Hf2IrTc (Fm-3m); DFT (r2SCAN); volume 17.1 Å³/atom